CaMg₂CrN₄ (calcium magnesium chromium nitride) [Pmn2₁] was studied in r2SCAN meta-GGA (remark: signs depend on the cell's orientation), where its electro-optical coefficient r33 equals 1.83 pm/V, its electro-optical coefficient r13 equals -1.12 pm/V, its electro-optical coefficient r51 equals -0.77 pm/V, its electro-optical coefficient r23 equals -0.11 pm/V and its electro-optical coefficient r42 equals 0.02 pm/V.